First-principles data

Formula & Space group & Method & Calculated onset above band gap [eV] & Onset of direct absorption at 10 per μm [eV] & Direct absorption at 589 nm [per μm] & Efficiency of an ideal solar cell 0.5 μm thick by direct absorption [%] \\
\hline
RaPuBr6 & R-3 & r2SCAN+rVV10 shifted to the HSE06 gap & 0.00 & 2.65 & 1.2 & 19.3 \\